Simulation summary

BN (P63/mmc), layered hexagonal structure, in shear on (0001) along [2-1-10], other stresses relaxed
functional: r²SCAN+rVV10
minimum eigenvalue of the acoustic tensor at 8.8% shear strain: 1.6 GPa